Calculated properties

ZrZnCs$_2$Se$_4$ [Fddd] by the study of doping limits (r²SCAN+rVV10, against HSE06's band edges) → n-type doping limit below the conduction-band bottom 0.831 eV, p-type doping limit above the valence-band top 0.07 eV
Heusler InAu$_2$Pr, (331) surface plane by PBEsol → work function 3.71 eV